Compound, Space group, Case, Functional, R(589 nm) [%], Index of refraction at 589 nm, Optical constant k at λ = 589 nm, Index of refraction at 193 nm, Optical constant k at λ = 193 nm
galena (PbS), Fm-3m, "Bi substituting for Pb, 1 in 16", PBEsol, 50.45, 5.110, 1.979, 0.973, 1.522
WZr2Hf3Si6C12, "P31m, #157", -, SCAN, 28.93, 3.058, 0.862, 2.632, 2.232